crystal	space group	method	calculated band-gap energy [eV]
MgTe₂	Pnnm	G0W0 with spin-orbit coupling	1.79
Al₂Mg₁₅LiTe₁₈	P1̄	DFT (r2SCAN)	2.09
Rb8BaLa6HfO16	C2/m	hybrid DFT (HSE06)	4.37
MgSrB₂O₅	P2₁/c	DFT (r2SCAN)	6.12
TaTi₃Ba₂As₄O₂	Pmmm	DFT (r2SCAN)	0.00
TcReMoSr₂TlO₁₂	C2/c	hybrid DFT (HSE06)	1.75
W₁₁OsAl₈O₄₈	P1	r²SCAN0	3.48
ZnBeGeSiAs₄	I4̄	hybrid DFT (HSE06)	1.40